a Si dangling bond (backed by two Si and one Ge) near the interface of HfO2/SiO2 on Si0.5Ge0.5(001) strained to Si, 0.6 Å into the Si0.5Ge0.5 from interface 4, the lower (001) face of Si0.5Ge0.5 against SiO2, total charge +1, reaction: Si-H + H on an anion → bare Si + H2; DFT (r2SCAN) (remark: one path at one site in one model; the reactants have a lower arrangement; the same calculation in HSE06 missed its lab check); energy of the initial configuration referenced to the lone neutral dangling bond, a free H2 molecule and a hole at the Si0.5Ge0.5 VBM: 0.09 eV